[ωB97M-V//ωB97X-D3(BJ)] gaseous Co(OSi(OH)3)Cp: GS spin multiplicity = 4
[ωB97M-V//ωB97X-D3(BJ)] gaseous Ru(EtCp)(CO)⁺, cation of: carbonyl(ethylcyclopentadienyl)ruthenium: GS spin multiplicity = 1
[ωB97M-V//ωB97X-D3(BJ)] gaseous TiF(NMe2), name: (dimethylamido)fluorotitanium: GS spin multiplicity = 3
[ωB97M-V//ωB97X-D3(BJ)] gaseous AlH(SMe)⁺, cation of: hydrido(methanethiolato)aluminium: GS spin multiplicity = 1
[ωB97M-V//ωB97X-D3(BJ)] gaseous WF2, name: tungsten difluoride (remark: a ground state's spin is unsure): GS spin multiplicity = 3
[ωB97M-V//ωB97X-D3(BJ)] gaseous Ir(C5Me5)(CO), name: carbonyl(pentamethylcyclopentadienyl)iridium (remark: a ground state's spin is unsure): GS spin multiplicity = 3
[ωB97M-V//ωB97X-D3(BJ)] gaseous SF3⁺, cation of: sulfur trifluoride: GS spin multiplicity = 1
[ωB97M-V//ωB97X-D3(BJ)] gaseous NbS⁻, anion of: niobium monosulfide (remark: a ground state's spin is unsure; spin-contaminated): GS spin multiplicity = 3
[ωB97M-V//ωB97X-D3(BJ)] gaseous Ni(OH)⁺, cation of: hydroxonickel: GS spin multiplicity = 3
[ωB97M-V//ωB97X-D3(BJ)] gaseous NiHI⁺, rearranged, cation of: hydridoiodonickel: GS spin multiplicity = 2
[ωB97M-V//PBE0-D3(BJ)] gaseous Hf(NMe2): multiplicity of the most stable spin state = 2
[ωB97M-V//ωB97X-D3(BJ)] gaseous RuEt⁺, rearranged, cation of: ethylruthenium: GS spin multiplicity = 3